DFT results

formula & space group & case & functional & ionization potential [eV] \\
\hline
TaTiO$_{4}$(310) surface & No. 109 & terminated by 2 O over 2 O, TiTa and 2 O, from the bulk band edges & r2SCAN+U & 5.18 \\
NbCaO$_{4}$(110) surface & No. 2 & terminated by O over O and CaNb, from the bulk band edges & DFT (r2SCAN) & 6.42 \\
ZnLaSbO(102) surface & No. 129 & terminated by ZnO over Sb, from the bulk band edges & DFT (r2SCAN) & 3.67 \\
Ca2MgCrN4 & Pmn21 & (110) surface, ending in Mg over CaN, from the bulk band edges & DFT (r2SCAN) & 2.67 \\
Ba$_{12}$Cl$_{5}$F$_{19}$(10$\bar{1}$0) surface & No. 189 & terminated by Cl over Ba, from the bulk band edges & hybrid DFT (HSE06) & 7.53 \\
Y2O2(SO4) & C2/c & (20-1) surface, ending in 2 O over O, from the bulk band edges & hybrid DFT (HSE06) & 7.83 \\
CdHg$_{2}$S$_{3}$(110) surface & No. 36 & terminated by Hg$_{2}$S$_{2}$ over HgCdS$_{2}$, from the bulk band edges & r2SCAN+rVV10 & 5.31 \\
Mn$_{2}$Ca$_{3}$Si$_{3}$O$_{12}$(110) surface & No. 88 & terminated by half a layer of O over 3 O, from the bulk band edges & hybrid DFT (HSE06) & 6.78 \\